Within transition-state theory on r2SCAN on r2SCAN+rVV10 geometries, one CH4 molecule in SiO2 (amorphous) (remark: not checked against measurements; a learned potential made the glass; uncertain by an order of magnitude or more; a real film may be far more permeable) is found to have a log10 permeability in mol/(m s Pa) at 25 °C (dilute-gas limit, median of 5 cells) of -46.8, a log10 permeability in mol/(m s Pa) at 200 °C (dilute-gas limit, median of 5 cells) of -35.1, a log10 permeability in mol/(m s Pa) at 400 °C (dilute-gas limit, median of 5 cells) of -29.2 and a log10 permeability in mol/(m s Pa) at 900 °C (dilute-gas limit, median of 5 cells) of -23.0.
One Ne atom in organosilicate glass (SiCOH) with CH3/Si = 2/3 (Si27C18O45H54 model) (at one cell's bottleneck, centred 1.88 Å from the nearest atom of the undisturbed glass, closest contact Ne to H 2.09 Å) was studied in transition-state theory on r2SCAN+rVV10 (remark: not checked against measurements; the glass is a bond-switching model; uncertain by an order of magnitude or more; a real film may be far more permeable), where its cell-specific log10 permeability (mol/(m s Pa), dilute gas, T = 25 °C) equals -17.2, its cell-specific log10 permeability (mol/(m s Pa), dilute gas, T = 200 °C) equals -15.8 and its cell-specific log10 permeability (mol/(m s Pa), dilute gas, T = 400 °C) equals -15.1.